| compound | space group | system | lab value | theory | remark | calculated band gap E_g [eV] |
|---|---|---|---|---|---|---|
| Pt-Hg-Zn compound PtHg2Zn3 | P4/mmm | - | - | PBEsol | - | 0.0 |
| Zn6SSe4Te | P3m1 | - | - | r2SCAN | - | 0.9 |
| B2PAs | P-4m2 | P = 12 GPa | - | DSH | - | 1.8 |
| Cu2ZnSiS4 | Pmn21 | +2.25% uniaxial strain along [001] | unstrained Cu2ZnSiS4 (orthorhombic, wurtzite-derived, Pmn21): band gap = 3.25 eV | PBEsol+D3(BJ) | - | 1.3 |
| silver zinc vanadium sulfide (AgZnVS4) | I-4 | - | - | TASK | - | 0.6 |
| WMoGa2O8F2 | P-4m2 | -1.6% strain applied along the [100] axis | - | HSE06 | - | 4.9 |
| monoclinic HfO2 | P21/c | - | band gap = 5.8 eV (monoclinic) | HSE06 | - | 5.7 |
| ZnAu2SiS4 | Pmn2_1 | - | - | r2SCAN0 | - | 3.4 |
| iron ruthenium rhodium germanide (FeRuRhGe) | F-43m | - | - | HSE12 | - | 0.0 |
| rubidium barium tantalum oxide (RbBa2TaO5) | Immm | - | - | r2SCANh | - | 4.5 |
| cesium rubidium rhodium fluoride (Cs2RbRhF6) | R-3 | +1.5% [11-20]/[0001] shear strain | - | DD-r2SCANH | - | 8.1 |
| zinc aluminum tin oxide (ZnAl2SnO6) | P-3m1 | +1.6% (0001) biaxial strain | - | r2SCAN+D3(BJ) | - | 0.0 |
| Ga3AlC2O2 | Fmm2 | - | - | HISS | - | 2.4 |
| La-Au-Zn-Ag compound La4Au2Zn3Ag3 | Fmm2 | - | - | PBEsol | - | 0.0 |
| scheelite strontium tungstate | I4_1/a | -0.8% strain applied along the [110] axis | - | r2SCAN | - | 5.0 |
| SiSn | R-3m | - | - | TPSS | - | 0.4 |
| MnFr2I2Cl4 | I4/mmm | under biaxial strain of +1% in the (001) plane, other dimensions fixed | - | HSE06 | - | 1.1 |
| Rh2As2SeS | Pm | - | - | HLE17 | - | 0.0 |
| Cu-Ni-Co compound CuNi2Co3 | P4/mmm | in the PtNi2Co3 lattice | - | HSE06 | doubtful: the cell isn't fully relaxed | 0.0 |
| B3P2Sb | P3m1 | +1.5% biaxial strain in the (0001) plane | - | HSE06 | - | 1.0 |
| calcium nitride (CaN6) | Fddd | in the SrN6 lattice | - | HSE06 | - | 4.6 |
| magnesium cadmium selenide (MgCd2Se3) | Cc | - | - | HSE06 | - | 2.2 |
| Zr3Pt2RuZn3 | P-62m | - | - | HISS | - | 0.0 |
| Sc2Co3Ga | R-3m | at 5 GPa | - | PBEsol | - | 0.0 |